Compound	Space group	Case	Functional	Result
HfZrTiSe6	#156	substitutional antimony on the zirconium site (Sb_{Zr}), substituted fraction x = 1/4	PBE+D3(BJ)	unit-cell edge length a 3.680 Å; unit cell dimension c 17.86 Å; mean dopant-site bond length (CN = 6) 2.734 Å; change in cell volume per atom 1.375 %
Al2NP	#156	substitutional oxygen on the nitrogen site (O_{N}), substituted fraction x = 1/9	DFT-PBE	unit-cell edge length a 3.525 Å; unit cell dimension c 5.738 Å; mean dopant-site bond length (CN = 4) 2.195 Å; change in cell volume per atom 1.893 %